G0W0@ωB97X-D3(BJ)//ωB97X-D3(BJ) run on gaseous Mo(CO)2(N2), name: dicarbonyl(dinitrogen)molybdenum (remark: not checked against measurements) finished: vertical ionization energy from occupied level 7 (counted from the HOMO, degenerate levels as one) = 15.2 eV, vertical ionization energy from occupied level 8 (counted from the HOMO, degenerate levels as one) = 15.9 eV, vertical ionization energy from occupied level 9 (counted from the HOMO, degenerate levels as one) = 17.7 eV, vertical ionization energy from occupied level 10 (counted from the HOMO, degenerate levels as one) = 19.4 eV, vertical ionization energy from occupied level 11 (counted from the HOMO, degenerate levels as one) = 33.1 eV, vertical ionization energy from occupied level 12 (counted from the HOMO, degenerate levels as one) = 33.8 eV
G0W0@ωB97X-D3(BJ)//ωB97X-D3(BJ) run on gaseous Nb(NtBu), name: (tert-butylimido)niobium (remark: not checked against measurements) finished: vertical ionization energy from occupied level 7 (counted from the HOMO, degenerate levels as one) = 13.6 eV, vertical ionization energy from occupied level 8 (counted from the HOMO, degenerate levels as one) = 14.9 eV, vertical ionization energy from occupied level 9 (counted from the HOMO, degenerate levels as one) = 14.9 eV, vertical ionization energy from occupied level 10 (counted from the HOMO, degenerate levels as one) = 17.1 eV, vertical ionization energy from occupied level 11 (counted from the HOMO, degenerate levels as one) = 22.0 eV, vertical ionization energy from occupied level 12 (counted from the HOMO, degenerate levels as one) = 22.1 eV
G0W0@ωB97X-D3(BJ)//ωB97X-D3(BJ) run on gaseous CHF2CF2, name: 1,1,2,2-tetrafluoroethyl radical (remark: not checked against measurements) finished: vertical ionization energy from occupied level 7 (counted from the HOMO, degenerate levels as one) = 17.5 eV, vertical ionization energy from occupied level 8 (counted from the HOMO, degenerate levels as one) = 18.2 eV, vertical ionization energy from occupied level 9 (counted from the HOMO, degenerate levels as one) = 18.9 eV, vertical ionization energy from occupied level 10 (counted from the HOMO, degenerate levels as one) = 19.5 eV, vertical ionization energy from occupied level 11 (counted from the HOMO, degenerate levels as one) = 20.2 eV, vertical ionization energy from occupied level 12 (counted from the HOMO, degenerate levels as one) = 20.6 eV
G0W0@ωB97X-D3(BJ)//ωB97X-D3(BJ) run on gaseous NiCp(OH), name: (cyclopentadienyl)(hydroxo)nickel (remark: not checked against measurements) finished: vertical ionization energy from occupied level 7 (counted from the HOMO, degenerate levels as one) = 10.6 eV, vertical ionization energy from occupied level 8 (counted from the HOMO, degenerate levels as one) = 10.9 eV, vertical ionization energy from occupied level 9 (counted from the HOMO, degenerate levels as one) = 11.2 eV, vertical ionization energy from occupied level 10 (counted from the HOMO, degenerate levels as one) = 11.2 eV, vertical ionization energy from occupied level 11 (counted from the HOMO, degenerate levels as one) = 13.3 eV, vertical ionization energy from occupied level 12 (counted from the HOMO, degenerate levels as one) = 13.3 eV
G0W0@ωB97X-D3(BJ)//ωB97X-D3(BJ) run on gaseous Cr(CO)4(SMe2), name: tetracarbonyl(dimethyl sulfide)chromium (remark: not checked against measurements) finished: vertical ionization energy from occupied level 7 (counted from the HOMO, degenerate levels as one) = 13.6 eV, vertical ionization energy from occupied level 8 (counted from the HOMO, degenerate levels as one) = 13.8 eV, vertical ionization energy from occupied level 9 (counted from the HOMO, degenerate levels as one) = 14.6 eV, vertical ionization energy from occupied level 10 (counted from the HOMO, degenerate levels as one) = 15.0 eV, vertical ionization energy from occupied level 11 (counted from the HOMO, degenerate levels as one) = 15.0 eV, vertical ionization energy from occupied level 12 (counted from the HOMO, degenerate levels as one) = 15.4 eV
G0W0@ωB97X-D3(BJ)//ωB97X-D3(BJ) run on gaseous SiMe3(OPh), name: trimethyl(phenoxy)silane finished: vertical ionization energy from occupied level 7 (counted from the HOMO, degenerate levels as one) = 12.7 eV, vertical ionization energy from occupied level 8 (counted from the HOMO, degenerate levels as one) = 13.7 eV, vertical ionization energy from occupied level 9 (counted from the HOMO, degenerate levels as one) = 13.9 eV, vertical ionization energy from occupied level 10 (counted from the HOMO, degenerate levels as one) = 14.4 eV, vertical ionization energy from occupied level 11 (counted from the HOMO, degenerate levels as one) = 14.6 eV, vertical ionization energy from occupied level 12 (counted from the HOMO, degenerate levels as one) = 14.8 eV
G0W0@ωB97X-D3(BJ)//ωB97X-D3(BJ) run on gaseous EtCpH, name: 1-ethylcyclopentadiene finished: vertical ionization energy from occupied level 7 (counted from the HOMO, degenerate levels as one) = 13.2 eV, vertical ionization energy from occupied level 8 (counted from the HOMO, degenerate levels as one) = 13.8 eV, vertical ionization energy from occupied level 9 (counted from the HOMO, degenerate levels as one) = 14.5 eV, vertical ionization energy from occupied level 10 (counted from the HOMO, degenerate levels as one) = 14.7 eV, vertical ionization energy from occupied level 11 (counted from the HOMO, degenerate levels as one) = 15.6 eV, vertical ionization energy from occupied level 12 (counted from the HOMO, degenerate levels as one) = 16.5 eV
G0W0@ωB97X-D3(BJ)//ωB97X-D3(BJ) run on gaseous TiCl3(NSi2H6), name: trichloro(disilylamido)titanium (remark: not checked against measurements) finished: vertical ionization energy from occupied level 7 (counted from the HOMO, degenerate levels as one) = 12.8 eV, vertical ionization energy from occupied level 8 (counted from the HOMO, degenerate levels as one) = 12.8 eV, vertical ionization energy from occupied level 9 (counted from the HOMO, degenerate levels as one) = 13.0 eV, vertical ionization energy from occupied level 10 (counted from the HOMO, degenerate levels as one) = 13.1 eV, vertical ionization energy from occupied level 11 (counted from the HOMO, degenerate levels as one) = 13.5 eV, vertical ionization energy from occupied level 12 (counted from the HOMO, degenerate levels as one) = 14.0 eV
G0W0@ωB97X-D3(BJ)//ωB97X-D3(BJ) run on gaseous P(O)H2, name: dihydridooxophosphorus (remark: not checked against measurements) finished: vertical ionization energy from occupied level 7 (counted from the HOMO, degenerate levels as one) = 14.9 eV, vertical ionization energy from occupied level 8 (counted from the HOMO, degenerate levels as one) = 15.7 eV, vertical ionization energy from occupied level 9 (counted from the HOMO, degenerate levels as one) = 20.2 eV, vertical ionization energy from occupied level 10 (counted from the HOMO, degenerate levels as one) = 20.9 eV, vertical ionization energy from occupied level 11 (counted from the HOMO, degenerate levels as one) = 30.3 eV, vertical ionization energy from occupied level 12 (counted from the HOMO, degenerate levels as one) = 31.0 eV
G0W0@ωB97X-D3(BJ)//ωB97X-D3(BJ) run on gaseous NEt2, name: diethylaminyl radical (remark: not checked against measurements) finished: vertical ionization energy from occupied level 7 (counted from the HOMO, degenerate levels as one) = 13.9 eV, vertical ionization energy from occupied level 8 (counted from the HOMO, degenerate levels as one) = 14.6 eV, vertical ionization energy from occupied level 9 (counted from the HOMO, degenerate levels as one) = 15.3 eV, vertical ionization energy from occupied level 10 (counted from the HOMO, degenerate levels as one) = 16.0 eV, vertical ionization energy from occupied level 11 (counted from the HOMO, degenerate levels as one) = 16.1 eV, vertical ionization energy from occupied level 12 (counted from the HOMO, degenerate levels as one) = 16.6 eV
G0W0@ωB97X-D3(BJ)//ωB97X-D3(BJ) run on gaseous TiCpH3, name: (cyclopentadienyl)trihydridotitanium (remark: not checked against measurements) finished: vertical ionization energy from occupied level 7 (counted from the HOMO, degenerate levels as one) = 18.2 eV, vertical ionization energy from occupied level 8 (counted from the HOMO, degenerate levels as one) = 18.6 eV, vertical ionization energy from occupied level 9 (counted from the HOMO, degenerate levels as one) = 23.2 eV, vertical ionization energy from occupied level 10 (counted from the HOMO, degenerate levels as one) = 27.7 eV
G0W0@ωB97X-D3(BJ)//ωB97X-D3(BJ) run on gaseous GeMe3(NSi2H6), name: (disilylamino)trimethylgermane finished: vertical ionization energy from occupied level 7 (counted from the HOMO, degenerate levels as one) = 13.1 eV, vertical ionization energy from occupied level 8 (counted from the HOMO, degenerate levels as one) = 13.2 eV, vertical ionization energy from occupied level 9 (counted from the HOMO, degenerate levels as one) = 14.1 eV, vertical ionization energy from occupied level 10 (counted from the HOMO, degenerate levels as one) = 14.5 eV, vertical ionization energy from occupied level 11 (counted from the HOMO, degenerate levels as one) = 14.9 eV, vertical ionization energy from occupied level 12 (counted from the HOMO, degenerate levels as one) = 16.1 eV
G0W0@ωB97X-D3(BJ)//ωB97X-D3(BJ) run on gaseous MoSF2, name: difluorosulfidomolybdenum (remark: not checked against measurements) finished: vertical ionization energy from occupied level 7 (counted from the HOMO, degenerate levels as one) = 12.3 eV, vertical ionization energy from occupied level 8 (counted from the HOMO, degenerate levels as one) = 14.8 eV, vertical ionization energy from occupied level 9 (counted from the HOMO, degenerate levels as one) = 15.3 eV, vertical ionization energy from occupied level 10 (counted from the HOMO, degenerate levels as one) = 15.6 eV, vertical ionization energy from occupied level 11 (counted from the HOMO, degenerate levels as one) = 16.2 eV, vertical ionization energy from occupied level 12 (counted from the HOMO, degenerate levels as one) = 21.4 eV
G0W0@ωB97X-D3(BJ)//ωB97X-D3(BJ) run on gaseous Sb(OMe), name: methoxoantimony (remark: not checked against measurements) finished: vertical ionization energy from occupied level 7 (counted from the HOMO, degenerate levels as one) = 14.4 eV, vertical ionization energy from occupied level 8 (counted from the HOMO, degenerate levels as one) = 15.3 eV, vertical ionization energy from occupied level 9 (counted from the HOMO, degenerate levels as one) = 15.5 eV, vertical ionization energy from occupied level 10 (counted from the HOMO, degenerate levels as one) = 17.0 eV, vertical ionization energy from occupied level 11 (counted from the HOMO, degenerate levels as one) = 17.8 eV, vertical ionization energy from occupied level 12 (counted from the HOMO, degenerate levels as one) = 22.2 eV
G0W0@ωB97X-D3(BJ)//ωB97X-D3(BJ) run on gaseous ZrEt4, name: tetraethylzirconium (remark: not checked against measurements) finished: vertical ionization energy from occupied level 7 (counted from the HOMO, degenerate levels as one) = 15.3 eV, vertical ionization energy from occupied level 8 (counted from the HOMO, degenerate levels as one) = 19.6 eV, vertical ionization energy from occupied level 9 (counted from the HOMO, degenerate levels as one) = 23.5 eV, vertical ionization energy from occupied level 10 (counted from the HOMO, degenerate levels as one) = 35.9 eV
G0W0@ωB97X-D3(BJ)//ωB97X-D3(BJ) run on gaseous SbBr2, name: antimony dibromide (remark: not checked against measurements) finished: vertical ionization energy from occupied level 7 (counted from the HOMO, degenerate levels as one) = 12.8 eV, vertical ionization energy from occupied level 8 (counted from the HOMO, degenerate levels as one) = 17.1 eV, vertical ionization energy from occupied level 9 (counted from the HOMO, degenerate levels as one) = 18.1 eV, vertical ionization energy from occupied level 10 (counted from the HOMO, degenerate levels as one) = 24.0 eV, vertical ionization energy from occupied level 11 (counted from the HOMO, degenerate levels as one) = 24.5 eV
G0W0@ωB97X-D3(BJ)//ωB97X-D3(BJ) run on gaseous Hf(NMe2)2(OH), name: bis(dimethylamido)(hydroxo)hafnium (remark: not checked against measurements) finished: vertical ionization energy from occupied level 7 (counted from the HOMO, degenerate levels as one) = 11.9 eV, vertical ionization energy from occupied level 8 (counted from the HOMO, degenerate levels as one) = 12.8 eV, vertical ionization energy from occupied level 9 (counted from the HOMO, degenerate levels as one) = 13.2 eV, vertical ionization energy from occupied level 10 (counted from the HOMO, degenerate levels as one) = 13.7 eV, vertical ionization energy from occupied level 11 (counted from the HOMO, degenerate levels as one) = 15.0 eV, vertical ionization energy from occupied level 12 (counted from the HOMO, degenerate levels as one) = 15.3 eV
G0W0@ωB97X-D3(BJ)//ωB97X-D3(BJ) run on gaseous OsI3, name: osmium triiodide (remark: not checked against measurements) finished: vertical ionization energy from occupied level 7 (counted from the HOMO, degenerate levels as one) = 9.8 eV, vertical ionization energy from occupied level 8 (counted from the HOMO, degenerate levels as one) = 10.0 eV, vertical ionization energy from occupied level 9 (counted from the HOMO, degenerate levels as one) = 10.3 eV, vertical ionization energy from occupied level 10 (counted from the HOMO, degenerate levels as one) = 10.5 eV, vertical ionization energy from occupied level 11 (counted from the HOMO, degenerate levels as one) = 10.6 eV, vertical ionization energy from occupied level 12 (counted from the HOMO, degenerate levels as one) = 10.8 eV
G0W0@ωB97X-D3(BJ)//ωB97X-D3(BJ) run on gaseous Ru(iPrCp), name: (isopropylcyclopentadienyl)ruthenium (remark: not checked against measurements) finished: vertical ionization energy from occupied level 7 (counted from the HOMO, degenerate levels as one) = 9.2 eV, vertical ionization energy from occupied level 8 (counted from the HOMO, degenerate levels as one) = 9.6 eV, vertical ionization energy from occupied level 9 (counted from the HOMO, degenerate levels as one) = 11.6 eV, vertical ionization energy from occupied level 10 (counted from the HOMO, degenerate levels as one) = 11.7 eV, vertical ionization energy from occupied level 11 (counted from the HOMO, degenerate levels as one) = 12.0 eV, vertical ionization energy from occupied level 12 (counted from the HOMO, degenerate levels as one) = 12.5 eV
G0W0@ωB97X-D3(BJ)//ωB97X-D3(BJ) run on gaseous SiMe2(vinyl), name: dimethyl(vinyl)silicon (remark: not checked against measurements) finished: vertical ionization energy from occupied level 7 (counted from the HOMO, degenerate levels as one) = 13.9 eV, vertical ionization energy from occupied level 8 (counted from the HOMO, degenerate levels as one) = 14.5 eV, vertical ionization energy from occupied level 9 (counted from the HOMO, degenerate levels as one) = 14.6 eV, vertical ionization energy from occupied level 10 (counted from the HOMO, degenerate levels as one) = 15.1 eV, vertical ionization energy from occupied level 11 (counted from the HOMO, degenerate levels as one) = 16.2 eV, vertical ionization energy from occupied level 12 (counted from the HOMO, degenerate levels as one) = 19.0 eV
G0W0@ωB97X-D3(BJ)//ωB97X-D3(BJ) run on gaseous BH(OMe)2, name: dimethoxyborane finished: vertical ionization energy from occupied level 7 (counted from the HOMO, degenerate levels as one) = 15.7 eV, vertical ionization energy from occupied level 8 (counted from the HOMO, degenerate levels as one) = 16.2 eV, vertical ionization energy from occupied level 9 (counted from the HOMO, degenerate levels as one) = 16.6 eV, vertical ionization energy from occupied level 10 (counted from the HOMO, degenerate levels as one) = 17.0 eV, vertical ionization energy from occupied level 11 (counted from the HOMO, degenerate levels as one) = 18.2 eV
G0W0@ωB97X-D3(BJ)//ωB97X-D3(BJ) run on gaseous MoI5, name: molybdenum pentaiodide (remark: not checked against measurements) finished: vertical ionization energy from occupied level 7 (counted from the HOMO, degenerate levels as one) = 11.1 eV, vertical ionization energy from occupied level 8 (counted from the HOMO, degenerate levels as one) = 11.6 eV, vertical ionization energy from occupied level 9 (counted from the HOMO, degenerate levels as one) = 11.7 eV, vertical ionization energy from occupied level 10 (counted from the HOMO, degenerate levels as one) = 11.7 eV, vertical ionization energy from occupied level 11 (counted from the HOMO, degenerate levels as one) = 11.9 eV, vertical ionization energy from occupied level 12 (counted from the HOMO, degenerate levels as one) = 12.2 eV
G0W0@ωB97X-D3(BJ)//ωB97X-D3(BJ) run on gaseous CrO2H(OiPr), name: hydrido(isopropoxo)dioxochromium (remark: not checked against measurements) finished: vertical ionization energy from occupied level 7 (counted from the HOMO, degenerate levels as one) = 13.5 eV, vertical ionization energy from occupied level 8 (counted from the HOMO, degenerate levels as one) = 13.6 eV, vertical ionization energy from occupied level 9 (counted from the HOMO, degenerate levels as one) = 14.2 eV, vertical ionization energy from occupied level 10 (counted from the HOMO, degenerate levels as one) = 14.3 eV, vertical ionization energy from occupied level 11 (counted from the HOMO, degenerate levels as one) = 14.5 eV, vertical ionization energy from occupied level 12 (counted from the HOMO, degenerate levels as one) = 14.9 eV
G0W0@ωB97X-D3(BJ)//ωB97X-D3(BJ) run on gaseous LuMe2, name: dimethyllutetium (remark: not checked against measurements) finished: vertical ionization energy from occupied level 7 (counted from the HOMO, degenerate levels as one) = 13.3 eV, vertical ionization energy from occupied level 8 (counted from the HOMO, degenerate levels as one) = 15.8 eV, vertical ionization energy from occupied level 9 (counted from the HOMO, degenerate levels as one) = 16.0 eV, vertical ionization energy from occupied level 10 (counted from the HOMO, degenerate levels as one) = 21.0 eV, vertical ionization energy from occupied level 11 (counted from the HOMO, degenerate levels as one) = 35.7 eV, vertical ionization energy from occupied level 12 (counted from the HOMO, degenerate levels as one) = 36.2 eV
G0W0@ωB97X-D3(BJ)//ωB97X-D3(BJ) run on gaseous SiMe2(CF3), name: dimethyl(trifluoromethyl)silicon (remark: not checked against measurements) finished: vertical ionization energy from occupied level 7 (counted from the HOMO, degenerate levels as one) = 14.8 eV, vertical ionization energy from occupied level 8 (counted from the HOMO, degenerate levels as one) = 14.9 eV, vertical ionization energy from occupied level 9 (counted from the HOMO, degenerate levels as one) = 15.0 eV, vertical ionization energy from occupied level 10 (counted from the HOMO, degenerate levels as one) = 15.2 eV, vertical ionization energy from occupied level 11 (counted from the HOMO, degenerate levels as one) = 15.4 eV, vertical ionization energy from occupied level 12 (counted from the HOMO, degenerate levels as one) = 15.4 eV
G0W0@ωB97X-D3(BJ)//ωB97X-D3(BJ) run on gaseous MoO(NMe2), name: (dimethylamido)oxomolybdenum (remark: not checked against measurements) finished: vertical ionization energy from occupied level 7 (counted from the HOMO, degenerate levels as one) = 11.3 eV, vertical ionization energy from occupied level 8 (counted from the HOMO, degenerate levels as one) = 11.9 eV, vertical ionization energy from occupied level 9 (counted from the HOMO, degenerate levels as one) = 12.0 eV, vertical ionization energy from occupied level 10 (counted from the HOMO, degenerate levels as one) = 12.2 eV, vertical ionization energy from occupied level 11 (counted from the HOMO, degenerate levels as one) = 12.3 eV, vertical ionization energy from occupied level 12 (counted from the HOMO, degenerate levels as one) = 12.8 eV
G0W0@ωB97X-D3(BJ)//ωB97X-D3(BJ) run on gaseous NbCl5(CO), name: carbonylpentachloroniobium (remark: not checked against measurements) finished: vertical ionization energy from occupied level 7 (counted from the HOMO, degenerate levels as one) = 13.9 eV, vertical ionization energy from occupied level 8 (counted from the HOMO, degenerate levels as one) = 14.3 eV, vertical ionization energy from occupied level 9 (counted from the HOMO, degenerate levels as one) = 16.9 eV, vertical ionization energy from occupied level 10 (counted from the HOMO, degenerate levels as one) = 18.0 eV, vertical ionization energy from occupied level 11 (counted from the HOMO, degenerate levels as one) = 20.8 eV, vertical ionization energy from occupied level 12 (counted from the HOMO, degenerate levels as one) = 24.8 eV
G0W0@ωB97X-D3(BJ)//ωB97X-D3(BJ) run on gaseous SiH3(CF3), name: (trifluoromethyl)silane finished: vertical ionization energy from occupied level 7 (counted from the HOMO, degenerate levels as one) = 20.0 eV
G0W0@ωB97X-D3(BJ)//ωB97X-D3(BJ) run on gaseous TiF4(OMe2), name: (dimethyl ether)tetrafluorotitanium (remark: not checked against measurements) finished: vertical ionization energy from occupied level 7 (counted from the HOMO, degenerate levels as one) = 15.0 eV, vertical ionization energy from occupied level 8 (counted from the HOMO, degenerate levels as one) = 15.3 eV, vertical ionization energy from occupied level 9 (counted from the HOMO, degenerate levels as one) = 15.7 eV, vertical ionization energy from occupied level 10 (counted from the HOMO, degenerate levels as one) = 16.1 eV, vertical ionization energy from occupied level 11 (counted from the HOMO, degenerate levels as one) = 17.6 eV, vertical ionization energy from occupied level 12 (counted from the HOMO, degenerate levels as one) = 17.6 eV
G0W0@ωB97X-D3(BJ)//ωB97X-D3(BJ) run on gaseous Ir(CO)(CNMe), name: carbonyl(methyl isocyanide)iridium (remark: not checked against measurements) finished: vertical ionization energy from occupied level 7 (counted from the HOMO, degenerate levels as one) = 13.4 eV, vertical ionization energy from occupied level 8 (counted from the HOMO, degenerate levels as one) = 13.4 eV, vertical ionization energy from occupied level 9 (counted from the HOMO, degenerate levels as one) = 15.1 eV, vertical ionization energy from occupied level 10 (counted from the HOMO, degenerate levels as one) = 16.3 eV, vertical ionization energy from occupied level 11 (counted from the HOMO, degenerate levels as one) = 17.0 eV, vertical ionization energy from occupied level 12 (counted from the HOMO, degenerate levels as one) = 18.4 eV